Computed values

Formula  Case  Theory  Remark  ⁷¹Ga quadrupole coupling constant (C_Q) [MHz]
amorphous InGaZnO4 quenched at 3 K/ps  Ga atom (bonded to 4 O at 1.80 to 1.92 Å), quenched structure 1, no defects  HSE06 on r2SCAN geometries  such values missed their lab check; a learned potential made the glass  20.5